formula, space group, case, theory, remark, result
monoclinic HfO2, P21/c, "Zr on Hf's site next to interstitial H, net spin 0 μB at charge +1 and 1 μB at charge 0", HSE, one charge is never the lowest (negative U), ΔQ (+1/0) 1.91 amu^½ Å; largest atomic displacement between the +1 and 0 charge states 0.18 Å
wurtzite GaN, P63mc, "Ru on Ga's site, net spin 3 μB at charge 0 and 4 μB at charge -1, in a metastable form at charge 0", r²SCAN, a lower electronic state was found; the spin is unsure, ΔQ (0/-1) 3.44 amu^½ Å; largest atomic displacement between the 0 and -1 charge states 0.26 Å
beta-Si3N4, -, "Os_Si, total magnetic moment 1 μB for q = -5 and 0 μB for q = -6", HSE, an unsure charge correction, ΔQ (-5/-6) 1.31 amu^½ Å; largest atomic displacement between the -5 and -6 charge states 0.11 Å
4H-SiC, #186, "Co_Si, h configuration on the Si sublattice, M(q = 0) = 3 μ_B, M(q = -1) = 4 μ_B, with the q = 0 state metastable", HISS, the spin is unsure, ΔQ (0/-1) 0.76 amu^½ Å; largest atomic displacement between the 0 and -1 charge states 0.06 Å
diamond cubic Si, -, "(C_Si–V_Si) defect complex, total magnetic moment 1 μB for q = -1 and 0 μB for q = -2", HISS, the spin is unsure, ΔQ (-1/-2) 4.27 amu^½ Å; largest atomic displacement between the -1 and -2 charge states 0.45 Å
sapphire (Al2O3), -, "V_O, total magnetic moment 1 μB for q = +1 and 0 μB for q = 0", DD-r2SCAN, -, ΔQ (+1/0) 1.89 amu^½ Å; largest atomic displacement between the +1 and 0 charge states 0.21 Å
quartz (SiO2), #154, "(Hf_Si–H_i) defect complex, N↑ − N↓ equivalent to 1 μB at q = 0 and 0 μB at q = -1, higher-lying local minimum at q = -1", HISS, one charge is never the lowest (negative U), ΔQ (0/-1) 6.40 amu^½ Å; largest atomic displacement between the 0 and -1 charge states 0.67 Å